We ran r2SCAN+rVV10//rev-vdW-DF2 on O adatom on Rh(211) precovered with 3.7 CHC per nm² (slab area 1.07 × 10⁻¹⁴ cm² per cell) (remark: the same calculation in rev-vdW-DF2 missed its lab check on clean surfaces; the slab's lower magnetic state isn't used) and found that its formation energy relative to H2O(g) and H2(g) is 0.45 eV and its adsorption energy difference from the bare surface (positive if weaker) is 0.35 eV.